{"compound": "LaYLu2O6 (lanthanum yttrium lutetium oxide)", "space_group": "P4/mmm", "method": "DFT (PBEsol)", "remark": "without LO-TO splitting", "highest zone-center phonon [cm-1]": 793}
{"compound": "plumbous oxide (PbO)", "system": "two-dimensional (2D) nanosheet", "method": "WC", "remark": "without LO-TO splitting", "highest zone-center phonon [cm-1]": 481}
{"compound": "cubic rhenium(VI) oxide", "space_group": "Pm-3m", "system": "+0.5% (110) biaxial strain", "method": "DFT (PBEsol)", "remark": "without LO-TO splitting", "highest zone-center phonon [cm-1]": 718}
{"compound": "HfPtS4 (hafnium platinum sulfide)", "space_group": "P2/m", "system": "+0.8% (100) biaxial strain", "method": "PBE+D3(BJ)", "remark": "without LO-TO splitting", "highest zone-center phonon [cm-1]": 344}
{"compound": "Pd2Ni5", "space_group": "Immm", "method": "EAM (force field)", "remark": "without LO-TO splitting", "highest zone-center phonon [cm-1]": 279}
{"compound": "MoCrS4 (molybdenum chromium sulfide)", "space_group": "P-6m2", "system": "+2.4% (0001) biaxial strain", "method": "SevenNet-0+D3(BJ) (machine-learned potential)", "remark": "without LO-TO splitting", "highest zone-center phonon [cm-1]": 419}
{"compound": "InGaSb2 (indium gallium antimonide)", "space_group": "P3m1", "system": "uniaxial strain ε = -1% along [11-20]", "method": "DFT (PBEsol)", "remark": "without LO-TO splitting", "highest zone-center phonon [cm-1]": 206}
{"compound": "L12 MgAg3", "method": "MACE-MPA-0 (machine-learned potential)", "remark": "without LO-TO splitting", "highest zone-center phonon [cm-1]": 195}